{"formula": "ZnVCl4", "sg": "Pmc21, No. 26", "xc": "r²SCAN linear response, mean field", "mean-field Néel temperature T_N from linear-response theory [K]": 564}
{"formula": "AgP3Se6", "sg": "R3, No. 146", "xc": "optB86b-vdW", "calculated minimum vertical gap between the valence and conduction bands [eV]": 1.08}